Task: estimate the r2SCAN+rVV10 result for a freestanding (100)-oriented tetragonal Hf0.5Zr0.5O2 (P42/nmc) thin film with a thickness of 8 cation layers (indexed on a 3.6 × 3.6 × 5.2 Å cell, Hf and Zr in alternate planes, with 1 HCl taken up on each face per 37 Å² cell) (remark: not checked against measurements).
Answer: change from the bulk in the spacing between cation layers 1 and 2 (counted from the surface, mean of both faces) -18.9 %, change from the bulk in the spacing between cation layers 2 and 3 (counted from the surface, mean of both faces) 13.8 %, change from the bulk in the spacing between cation layers 3 and 4 (counted from the surface, mean of both faces) -8.1 % and change from the bulk in the spacing between cation layers 4 and 5 (counted from the surface, mean of both faces) 7.6 %

Q: What does r2SCAN+rVV10 give for a freestanding (011)-oriented ZrO2 thin film 8 cation layers thick, cut from the ferroelectric orthorhombic Pca2_1 phase (polar axis c, 1×2 cell, with 1 × (F⁻ added on the positive face and O replaced by F on the negative face) per 76 Å² cell) (remark: not checked against measurements; it may have no barrier to the lower form; only metastable)?
A: The change from the bulk in the spacing between cation layers 1 and 2 (counted from the polarization's positive face) is -27.6 %, the change from the bulk in the spacing between cation layers 2 and 3 (counted from the polarization's positive face) is 20.0 %, the change from the bulk in the spacing between cation layers 3 and 4 (counted from the polarization's positive face) is -8.7 %, the change from the bulk in the spacing between cation layers 4 and 5 (counted from the polarization's positive face) is 7.3 % and the change from the bulk in the spacing between cation layers 5 and 6 (counted from the polarization's positive face) is -3.7 %.